Computed values

BaCuP (space group P6$_{3}$/mmc) / DFT-LDA / atomic volume: 22 Å³ per atom